DFT results

According to DFT (PBE), a 2D sheet of Pd1 S3 Se3 Ta2 (+4.8% uniaxial strain in its plane, at right angles to a shortest lattice vector, other dimensions held) has a N(E) within ~0.2 eV of EF of 0.129 states/eV per atom, an E_strain of 19.51 meV atom⁻¹ and a uniaxial stress as force per unit width (positive for tension) of 3.689 N/m.
At the DFT (PBEsol) level, CaZrO3 (space group Cm) (remark: doubtful) shows a harmonic average of the effective mass of holes over crystal directions of 2.801 mₑ.
According to DFT-LDA, C2 Nb1 Si1 (space group P6_3mc) has a formation energy from the elements of 0.13 eV/atom.
At the SCAN level, Ag1 Al1 Pd1 Ti1 (space group F-43m) shows a N(E) within ~0.2 eV of EF of 0.497 states/eV per atom and a ⟨vF⟩ of 2.528 10⁵ m/s.
At the PET-OMAD-S (machine-learned potential) level, B3 silver bromide shows a θD from the mean sound velocity of 97.47 K. In experiments on AgBr (Fm-3m), the Debye temperature is 140 K (calorimetric, fit at T near theta/2).
According to DFT (PBE), Al1 N3 Sc2 (space group C2/m) has an average electron effective mass of 0.30 mₑ.
According to DFT (PBE), Hf2 Mo3 N8 Ti3 (space group Pm) (at 15 GPa) has a theoretical VBM–CBM gap of 0.00 eV.
At the PBE+U level, Ca1 Fe1 Nd1 O4 (space group Cmc2_1) shows a formation energy from the elements of -2.92 eV/atom.
At the PET-OMAD-S (machine-learned potential) level, Si2 Ta1 Zr1 (space group Amm2) shows a lowest ω_opt(Γ) (< 0 if imaginary) of 49.05 cm-1.
According to DFT (PBEsol), Al1 In1 Ir2 Sc4 (space group Pmmm) has a N(E) within ~0.2 eV of EF of 0.562 states/eV per atom.
At the rev-vdW-DF2 level, Mg1 S1 Se1 Sn1 (space group P-6m2) (at 6 GPa) shows a lattice parameter a of 3.891 Å, a lattice parameter c of 15.72 Å, a crystallographic density Dx of 4.094 g/cc, a nearest-neighbor distance averaged over all atoms of 2.486 Å, a shortest bond length from Mg to its first coordination sphere of 2.287 Å and a maximum first-shell Mg–neighbour separation r_max of 2.287 Å.
At the hybrid DFT (HSE06) level, Mg1 Mn1 Te2 (space group Cm) shows a net magnetization of 0.00 Bohr magnetons per atom.
According to DFT (r2SCAN), K1 La1 O6 Sn2 (space group Pmm2) (remark: without LO-TO splitting) has a top zone-centre optical mode of 761 cm-1.
According to PBE+D3(BJ), niobium pentoxide (space group P2_1/m) (-2.4% uniaxial strain along [100]) has a harmonic average of the effective mass of holes over crystal directions of 3.073 mₑ, an E_strain of 3.816 meV atom⁻¹ and a uniaxial stress (tension positive) of -3.758 GPa.
According to PBE+SOC, Ni2 S1 Se1 (space group P-6m2) (at 4.5 GPa) has a N(E) within ~0.2 eV of EF of 0.600 states/eV per atom and a ⟨vF⟩ of 3.825 10⁵ m/s.
At the PET-MAD-S 1.6 (machine-learned potential) level, Al5 Ga2 N8 Sc1 (space group P-42m) (remark: without LO-TO splitting) shows a top zone-centre optical mode of 811 cm-1.